DFT results

* Bi₂Se₂S in Pnma, no. 62: HSE06+D3 net magnetic moment μ 0.0 μB per atom
* YThN2 in I41/amd: r2SCAN+rVV10 net magnetic moment μ 0.0 μB per atom
* Fe5Ni3 in Cmmm: r2SCAN meta-GGA net magnetic moment μ 2.1 μB per atom [measured: Fe0.625Ni0.375 (alloy): saturation moment per atom 1.914 μB (2 K, mean moment, mainly fcc)]
* Cu₃AlTe₄ in Pmn2₁, no. 31: r2SCAN meta-GGA net magnetic moment μ 0.0 μB per atom
* MgAs₂O₄ in P4₂/mbc, no. 135: HSE06 hybrid DFT net magnetic moment μ 0.0 μB per atom
* elpasolite K₂NaCoF₆: r2SCAN+rVV10 net magnetic moment μ 0.0 μB per atom
* SbAs₉Cl₂₆ in P1̄, no. 2: rev-vdW-DF2 net magnetic moment μ 0.0 μB per atom
* Li₃Se₄ in C2, no. 5: r2SCAN+rVV10 net magnetic moment μ 0.0 μB per atom
* W₃Ge₂ in I4/mmm, no. 139: GGA-PBEsol net magnetic moment μ 0.0 μB per atom
* Sr₂Ru₃O₈ in C2/m, no. 12: r2SCAN meta-GGA net magnetic moment μ 0.0 μB per atom
* titanium nitride fluoride in Pmmn, no. 59: rev-vdW-DF2 net magnetic moment μ 0.0 μB per atom
* BiCuO₂ in P2₁/m, no. 11: r2SCAN+rVV10 net magnetic moment μ 0.0 μB per atom
* TiW18O38 in C2: r2SCAN+U (remark: the magnetic order is undecided) net magnetic moment μ 0.6 μB per atom
* MgAl₂Se₄ in I4̄2m, no. 121: r2SCAN+rVV10 net magnetic moment μ 0.0 μB per atom
* BaCdOS in P63mc: r2SCAN meta-GGA net magnetic moment μ 0.0 μB per atom
* NbGaSi in Cmcm, no. 63: rev-vdW-DF2 net magnetic moment μ 0.0 μB per atom